Simulation summary

B2 TiRu in Pm-3m | MS0 | average DOS within approximately ±0.2 eV of the Fermi level: 0.210 states/eV per atom | mean magnitude of the group velocity on the Fermi surface: 6.857 10⁵ m/s
IrLaPt in Imma, orthorhombic | LDA | average DOS within approximately ±0.2 eV of the Fermi level: 0.640 states/eV per atom
CoFe2Ni2Pt in P4mm, tetragonal, -0.8% equibiaxial strain in (110) | PBEsol+SOC | average DOS within approximately ±0.2 eV of the Fermi level: 1.006 states/eV per atom | highest spin moment of any atom: 2.693 Bohr magnetons | largest magnitude of the atomic orbital moment μ_L: 0.071 Bohr magnetons
Nb2PtSi2 in Immm | LDA | average DOS within approximately ±0.2 eV of the Fermi level: 0.354 states/eV per atom
Bi2Te3-type In2Te3 in R-3m, rhombohedral, uniaxially strained by +3% along [11-20] | r2SCAN+D3(BJ) | average DOS within approximately ±0.2 eV of the Fermi level: 0.231 states/eV per atom | total energy per atom referenced to zero strain: 4.937 meV atom⁻¹ | uniaxial stress σ (positive in tension): 1.632 GPa
GaHf2 in I4/mmm, tetragonal, lattice fixed to that of Ti2Ga | BLYP | average DOS within approximately ±0.2 eV of the Fermi level: 0.712 states/eV per atom | mean magnitude of the group velocity on the Fermi surface: 4.268 10⁵ m/s
CuNiRhZr in Pmmm, orthorhombic | WC | average DOS within approximately ±0.2 eV of the Fermi level: 0.313 states/eV per atom | mean magnitude of the group velocity on the Fermi surface: 2.942 10⁵ m/s
AgMoRh in Imm2, orthorhombic | HSEsol | average DOS within approximately ±0.2 eV of the Fermi level: 0.491 states/eV per atom | mean magnitude of the group velocity on the Fermi surface: 5.276 10⁵ m/s
MgSr2Zn in P4/mmm, tetragonal, under +2.25% shear between [100] and [001] | HISS | average DOS within approximately ±0.2 eV of the Fermi level: 0.683 states/eV per atom | mean magnitude of the group velocity on the Fermi surface: 4.416 10⁵ m/s | total energy per atom referenced to zero strain: 1.193 meV atom⁻¹ | τ_shear: 0.498 GPa
Ag2CuSiSSe3 in Cm, on the lattice of Ag2CdSiSSe3 | r2SCAN+SOC | average DOS within approximately ±0.2 eV of the Fermi level: 0.750 states/eV per atom
Zn2Sc6O in Fm-3m, on the lattice of Mg2Sc6O | MS0 | average DOS within approximately ±0.2 eV of the Fermi level: 0.986 states/eV per atom
PtTe in R-3m, rhombohedral, uniaxially strained by -2.4% along [1-100] | vdW-DF3-opt1 | average DOS within approximately ±0.2 eV of the Fermi level: 0.473 states/eV per atom | mean magnitude of the group velocity on the Fermi surface: 7.843 10⁵ m/s